Calculated properties

[r²SCAN+U] SrMn3(P2O7)2 [P21/c]: energy above the hull (EAH) = 0.0 meV per atom, crystal density = 3.69 g/cm^3
[r²SCAN+rVV10] ordered Ba0.5Sr0.5As2 [Pm], T = 600 K: median speed of the phonons responsible for heat conduction along the hardest heat-flow direction = 1.3 km/s, median relaxation time of heat-carrying phonons along the lowest-κ direction = 6.0 ps
[HSE06] NdPdBi [F-43m], valence-band holes: S (900 K, doping 1e+18 cm⁻³) = 52 μV K⁻¹, S (900 K, doping 1e+19 cm⁻³) = 132 μV K⁻¹, S (900 K, doping 1e+20 cm⁻³) = 167 μV K⁻¹
[r2SCAN] Cs2LiPO4 [Cmc21]: peak electromechanical coupling k² of the shear thickness mode = 0.4 %, maximum e_31,f = 0.08 C m⁻², energy harvesting figure of merit in the optimum orientation = 0.08 GPa